{"formula": "Hf₃Rh₄Si₄", "sg": "Immm", "xc": "DFT-r2SCAN", "magnetic moment per atom [μB/atom]": 0.00}